Calculations on CaHe₂TiF₆ (Fm-3m, #225) (cell parameters taken from CaHe₂ZrF₆) with hybrid DFT (HSE06) yield a calculated minimum vertical band gap of 6.838 eV.